Computed values

Calculations on ordered ZnS0.5Se0.5 [P63mc, No. 186] with DFT-PBE yield an energy of formation of -0.7 eV per atom. Calculations on SnSi2HfO8 [Pmmm, No. 47] with DFT-PBE (remark: doubtful: it includes the strain energy of another functional's geometry) yield an energy of formation of -2.5 eV per atom. Calculations on ordered Mg0.75Zn0.25O [Cmmm, No. 65] with revTPSS (remark: doubtful: it includes the strain energy of another functional's geometry) yield an energy of formation of -2.4 eV per atom. Calculations on La9Pd4Pt2 [P1] with SevenNet-l3i5 (machine-learned potential) yield an energy of formation of -0.8 eV per atom. Calculations on Sc2SeTe2 [R-3m, No. 166] with optB88-vdW (remark: doubtful: it includes the strain energy of another functional's geometry) yield an energy of formation of -1.4 eV per atom. Calculations on HfTiS2Se2 [Pm, No. 6] with PBE+D3(BJ) yield an energy of formation of -1.4 eV per atom. Calculations on WPdSi [P-62m, No. 189] with DFT-r2SCAN (remark: doubtful: it includes the strain energy of another functional's geometry) yield an energy of formation of -0.1 eV per atom. With PBE+D3(BJ), we obtain for Ga2AlAs3 [Imm2, No. 44] (remark: doubtful: it includes the strain energy of another functional's geometry) an energy of formation of -0.4 eV per atom.